r2SCAN predicts that orthorhombic barium metaplumbate (-1.5% uniaxial strain along [100]) has an energy relative to the unstrained cell of 2.056 meV/atom and a uniaxial stress, positive in tension of -2.551 GPa.